{"compound": "TlFeW2O8", "space_group": "P-3m1", "method": "r²SCAN+U", "electron density of states mass [m_e]": 6.7, "effective density of conduction states at 300 K [per cm³]": 4.4e+20, "distance to the next conduction band of its spin [eV]": 0.07, "hole mass [m_e]": 4.7, "hole density of states mass [m_e]": 11, "effective density of valence states at 300 K [per cm³]": 8.9e+20}